Calculated properties

amorphous In-Ga-Zn oxide (In:Ga:Zn = 2:1:2), O atom (bonded to 2 In and 1 Ga; 3.70 Å from the defect) at an O vacancy holding one H (charge +1; as H on metal; the missing O was bonded to 1 Ga and 3 Zn; nearest metals Zn at 2.0 Å, Zn at 2.2 Å, Ga at 2.3 Å, Zn at 2.7 Å and Zn at 3.3 Å) by HSE06 on r2SCAN geometries (remark: such values missed their lab check; a learned potential made the glass) -> ¹⁷O quadrupolar coupling constant C_Q 5.67 MHz
3C-SiC [F-43m, cubic], point defect Cu_Si, 3C polytype, charge -2, spin 1/2, about C1 symmetry, nucleus: C with 3 Si at 1.80 to 1.83 Å and 1 Cu at 2.03 Å, 2.03 Å from the atom with the most spin by HSE06 -> ¹³C Fermi contact term a 17.2 MHz, ¹³C anisotropic hyperfine parameter b (A∥ = a + 2b) 7.80 MHz, atomic spin population (Voronoi partitioning) 0.075 electrons, l = 0 projected spin population in the atom's PAW sphere 0.004 electrons, p-projected spin magnetization within the atom's PAW sphere 0.040 electrons
bixbyite In2O3 [Ia-3, cubic], point defect Mn_In, C2 In site, charge state +1, 3 unpaired electrons, phonon scattering by free carriers neglected, 1e20 cm⁻³ defects by PBEsol (partly with r2SCAN force constants) + T-matrix and Boltzmann transport (remark: the same calculation in r2SCAN missed its lab check on dopants that give free carriers; leaves out scattering by the defect's spin or reorientation) -> LTC at 300 K with the defect modelled solely by its mass difference ΔM 12.5 W m⁻¹ K⁻¹
MgZn3Se4 [P-43m], interstitial W, an ordered alloy by r2SCAN -> Bader charge on W for defect charge state q = +3 1.13 e, Bader charge on W for defect charge state q = +2 0.86 e, Bader charge on W for defect charge state q = +1 0.62 e
gaseous Pt(CO)3(PMe3), name: tricarbonyl(trimethylphosphine)platinum by binary-encounter-Bethe (BEB) theory on G0W0 levels//ωB97X-D3(BJ) (remark: not checked against measurements) -> peak electron-impact TICS 29.4 Å², electron ionization (EI) cross-section peak energy 77 eV
hexagonal La2O3, clean (0001) surface, ordered monolayer of the amine C10H6F17N (R-NH2 → RNH2*, R = 1H,1H,2H,2H-perfluorodecyl) by rev-vdW-DF2 (remark: this kind of calculation missed its lab check) -> surface coverage that minimizes the energy per molecule (out of 2.49, 2.99 and 3.74) 2.99 molecules/nm²
Ru(CO)5(g) + 2 Al(C2H5)3(g) → RuAl2(s) + 6 C2H4(g) + 5 CO(g) + 3 H2(g) by rev-vdW-DF2 (remark: this method missed its lab check, putting depositions too far uphill) -> reaction energy from total electronic energies 6.68 eV, reaction Gibbs energy at 200 °C with all gaseous species at partial pressures of 1 bar -1.25 eV, reaction Gibbs energy at 300 °C with all gaseous species at partial pressures of 1 bar -2.68 eV, reaction Gibbs energy at 400 °C with all gaseous species at partial pressures of 1 bar -4.08 eV
monoclinic HfO2 [P21/c], N on O's site next to Zr on Hf's site, charge +2, spin 1/2, on the O site with 3 Hf at a mean 2.08 Å, about C1 symmetry, nucleus: O with 1 Zr at 2.07 Å and 2 Hf at 2.08 to 2.15 Å, 2.62 Å from the atom with the most spin by HSE06 -> p-projected spin magnetization within the atom's PAW sphere 0.025 electrons
hydroxylated α-cristobalite SiO2(101) (single silanols, 4.9 OH/nm²), band of the bend of OH bonded to Sn (mixed with the Si-O stretch of OH bonded to Si; motion of the slab's own bonds; the higher in wavenumber of 2 such; one mode per cell) at the reacting site before the step Sn-O-H* + HfCl4 → Sn-O-HfCl3* + HCl (earlier: SnCl4 binds at O-H and loses Cl as HCl, then H2O replaces the grafted group's Cl with OH, releasing HCl (three times)), slab model with a cell area of 1.6 nm² by r2SCAN+rVV10 (remark: such values missed their lab check in r2SCAN+rVV10) -> harmonic vibrational frequency 992 cm-1
β-Ga2O3, C_O-S_O associate, charge +1, spin 1/2, on the O site with 3 Ga at a mean 1.91 Å and the O site with 3 Ga at a mean 1.91 Å, about C1 symmetry, nucleus: O with 3 Ga at 1.84 to 1.92 Å, 2.9 Å from the atom with the most spin by PBEsol on HSE06 geometries (remark: this charge is never the stable one) -> Fermi contact hyperfine coupling a_iso of ¹⁷O -11.2 MHz, ¹⁷O anisotropic HFCC A_aniso (A∥ = A_iso + 2A_aniso) -5.45 MHz, quadrupolar coupling constant χ of oxygen-17 6.48 MHz, atomic spin population (Voronoi partitioning) 0.033 electrons
Ni [Fm-3m], in tension along [211], other stresses relaxed by PBEsol (remark: past the first instability in PBEsol) -> transverse strain ε_[01-1] under an applied tensile strain of 10% -2.3 %, transverse strain ε_[01-1] under an applied tensile strain of 12.5% -2.7 %, transverse strain ε_[01-1] under an applied tensile strain of 15% -3.0 %, transverse strain ε_[01-1] under an applied tensile strain of 17.5% -3.3 %, transverse strain ε_[01-1] under an applied tensile strain of 20% -3.5 %, transverse strain ε_[01-1] under an applied tensile strain of 22.5% -3.8 %
amorphous In-Zn oxide (In:Zn = 1:3), Zn atom (bonded to 4 O at 1.96 to 2.04 Å) (the lower in coupling of 2 such), defect-free, quenched sample 6 by r2SCAN with semicore states (remark: such values missed their lab check; a learned potential made the glass) -> C_Q (e²qQ/h) of ⁶⁷Zn -19.9 MHz
MgO [Fm-3m], B on Mg's site next to Na on Mg's site, charge -1, spin 1/2, about Cs symmetry, nucleus: O with 5 Mg at 1.95 to 2.05 Å, 2.75 Å from the atom with the most spin, mean of 2 alike by r2SCAN on HSE06 geometries -> quadrupolar coupling constant χ of oxygen-17 1.66 MHz, atomic spin population (Voronoi partitioning) 0.042 electrons
O vacancy near the interface of Hf0.5Zr0.5O2/SiO2 on the Si(001) substrate, 1.7 Å into the amorphous Hf0.5Zr0.5O2 from interface 2, the first interface of SiO2 with Hf0.5Zr0.5O2, at a site bonded to 3 Hf, Fermi level at the VBM of Si, against O2 molecules by HSE06 (remark: one site in one model; not checked against measurements) -> ΔEf, charge state +1 5.12 eV, ΔEf, charge state 0 5.76 eV
amorphous In-Ga-O with In:Ga = 2:1, In atom (bonded to 5 O; to 6 O without the defect; 2.34 Å from the defect) at an O vacancy (charge +2; the missing O was bonded to 3 In; nearest metals In at 2.2 Å, In at 2.3 Å, In at 2.5 Å, In at 3.4 Å and In at 3.4 Å) by LAK on r2SCAN geometries (remark: such values missed their lab check, which had only other elements; a learned potential made the glass) -> ¹¹⁵In quadrupole coupling C_Q (eQV_zz/h) 79 MHz
hydrolysis of the Ge–Se bond in the GeSe cluster model GeH2(OH)-SeGeH3 by H2O in aqueous solution, in neat water with 3 additional explicit waters, direct route without adduct formation by ωB97M-V/C-PCM//B3LYP-D4 (remark: this method missed its lab check) -> reactant-complex free energy at 25 °C, referenced to the free reactants 21.1 kJ mol⁻¹, transition-state free energy relative to infinitely separated reactants at 25 °C (Ge–O bond forms as Ge–Se bond breaks, with H transfer) 79.9 kJ mol⁻¹, G(product complex) − G(separated reactants) at 25 °C 70.9 kJ mol⁻¹
amorphous InGaZnO4 generated with a cooling rate of 270 K/ps, O atom (bonded to 2 In and 2 Zn; 3.59 Å from the defect) at an O vacancy with one H 4.6 Å away (charge +1; as H on metal; the missing O was bonded to 1 In and 3 Zn; the metals nearest to the vacant site are Zn at 1.9 Å, Zn at 2.3 Å, In at 2.6 Å, Zn at 2.9 Å and Ga at 3.2 Å) by LAK on r2SCAN geometries (remark: such values missed their lab check; a learned potential made the glass; includes a lasting rearrangement of the glass) -> ¹⁷O quadrupolar coupling constant C_Q -1.82 MHz
a single Fe adatom at a close-packed step of Nb(110) by PBEsol (remark: the same calculation in r2SCAN+rVV10 missed its lab check on metal adatoms; the adatom is metastable, as it's lower once it enters or rearranges the surface) -> Ead at the lower side of the step edge (isolated-atom reference, negative = stable) -5.270 eV
tausonite (SrTiO3), point defect W_i by r2SCAN (remark: the spin is unsure; a lower state may be missing) -> μ_W in the PAW sphere at defect charge state q = +3 0.79 μ_B
monoclinic (P21/c) Hf0.5Zr0.5O2 with Al on 6.25% of cation sites and F on 3.12% of anion sites, fully relaxed, single Hf15Zr15Al2O62F2 SQS by HSE06 (remark: not checked against measurements) -> average high-frequency dielectric constant ε∞ 4.26
In3AlAs4 [P-43m], interstitial Li, an ordered alloy, with the pure elements as reservoirs by r2SCAN+rVV10 with HSE06 band edges (remark: a lower state may be missing; not checked against measurements) -> E_form (EF at midgap) -1.01 eV, preferred defect charge q with the electron chemical potential at mid-gap 1 e
adsorbate-free Rh(111), band of the antisymmetric Mo-F stretch of F bonded to Mo and Rh (the lower in wavenumber of 2 such; one mode per cell) at the reacting site after the step MoF6 → MoF5* + F*, slab model with a cell area of 1.0 nm² by r2SCAN+rVV10 (remark: such values missed their lab check in r2SCAN+rVV10; the product may have lower forms) -> harmonic vibrational frequency 394 cm-1
alpha-Al2O3 [R-3c, rhombohedral], point defect Ru_Al, charge -2, spin 1/2, about C1 symmetry, nucleus: O with 3 Al at 1.75 to 1.90 Å and 1 Ru at 2.30 Å, 2.3 Å from the atom with the most spin by r2SCAN on HSE06 geometries (remark: this charge is never the stable one; in a test radical the isotropic part was over 25% off the all-electron value) -> Fermi contact hyperfine coupling a_iso of ¹⁷O -108 MHz, ¹⁷O anisotropic HFCC A_aniso (A∥ = A_iso + 2A_aniso) -13.8 MHz
amorphous In-Zn-O with In:Zn = 5:1, In atom (bonded to 6 O at 2.09 to 2.50 Å), defect-free, melt-quenched sample 6 by r2SCAN with semicore states (remark: such values missed their lab check, which had only other elements; a learned potential made the glass) -> ¹¹⁵In quadrupole coupling C_Q (eQV_zz/h) -276 MHz
hafnon (HfSiO4), point defect Ti_Hf, charge +1, spin 1/2, about C1 symmetry, nucleus: O with 1 Si at 1.65 Å, 1 Ti at 2.08 Å and 1 Hf at 2.32 Å, 2.63 Å from the atom with the most spin by r2SCAN on HSE06 geometries -> quadrupolar coupling constant χ of oxygen-17 3.89 MHz, atomic spin population (Voronoi partitioning) 0.028 electrons
amorphous Zr2Al2O7, reaction Zr-O + HCl → Zr-Cl + H-O of one molecule with one Zr-O bond, at one 2.06 Å bond picked for a low transition state, with the attacked Zr bonded to 7 O, and the leaving O to 1 Al and 2 Zr at angles of 101° and 137° to the bond by r2SCAN+rVV10 (remark: a learned potential made the glass; the molecule falls apart with no barrier; the attacked bond doesn't fully break) -> calculated Γ-point band gap of the product supercell 3.94 eV
Si on Al's site near the interface of Al2O3 on Si(001), 1.6 Å into the amorphous Al2O3 from interface 2, the lower (001) face of Si against Al2O3, at a site bonded to 4 O, Fermi level at the VBM of Si, against Si and fcc Al by r2SCAN (remark: one site in one model; not checked against measurements) -> ΔEf, charge state +1 0.75 eV, ΔEf, charge state -1 3.28 eV
wurtzite ZnO [P63mc], Ag on Zn's site next to Si on Zn's site, in its lowest form at each charge by HSE06 (remark: not checked against measurements) -> ΔEf (q = +2, EF = E_VBM) at a hydrostatic volume change ΔV/V0 = -1.5% 93 meV, ΔEf (q = +2, EF = E_VBM) at a hydrostatic volume change ΔV/V0 = +1.5% -96 meV, formation energy at -2% (001) biaxial strain relative to the unstrained crystal, charge state +2, Fermi level at the valence band maximum 318 meV, formation energy at +2% (001) biaxial strain relative to the unstrained crystal, charge state +2, Fermi level at the valence band maximum -347 meV, strain-induced shift in formation energy for the lowest-energy defect orientation, uniaxial stress along [100], -1% strain, q = +2, EF = E_VBM 58 meV, strain-induced shift in formation energy for the lowest-energy defect orientation, uniaxial stress along [100], +1% strain, q = +2, EF = E_VBM -34 meV
rutile TiO2 [P42/mnm], Ni on Ti's site, charge +2, spin 1, about Cs symmetry, nucleus: O with 3 Ti at 1.93 to 2.04 Å, 2.75 Å from the atom with the most spin by DD-PBE0 on HSE06 geometries (remark: a lower, rearranged state exists; the ground state is unsure) -> Fermi contact hyperfine coupling a_iso of ¹⁷O -4.30 MHz, ¹⁷O anisotropic HFCC A_aniso (A∥ = A_iso + 2A_aniso) 2.62 MHz, quadrupolar coupling constant χ of oxygen-17 -1.59 MHz, atomic spin population (Voronoi partitioning) 0.057 electrons
layered hexagonal (held flat) ZnO with Na on 4.17% of the cation sites and compensating vacancies on 2.08% of the O sites, stress-free, one quasi-random Zn46Na2O47 cell by LDA (remark: the same calculation in HSE06 missed its lab check) -> calculated energy gap (counting any defect levels) 0.87 eV
TiN [Fm-3m, cubic], point defect Rh_N by PBEsol on r2SCAN geometries (remark: not checked against measurements) -> solution energy of Rh relative to bulk Rh and N2 7.01 eV
MgAl2O4 spinel [Fd-3m], interstitial Au by DD-RSH-CAM (remark: a lower state may be missing; spin-orbit coupling matters here, and is left out; less sure for a partly filled d or f shell; the host's gap may be too wide; this method missed its lab check) -> charge-state transition level (3+/2+) referenced to the VBM 2.52 eV, charge-state transition level (3+/2+) under the CBM 6.71 eV, charge-state transition level (2+/+) referenced to the VBM 2.95 eV, charge-state transition level (2+/+) under the CBM 6.29 eV, charge-state transition level (+/-) referenced to the VBM 7.07 eV, charge-state transition level (+/-) under the CBM 2.16 eV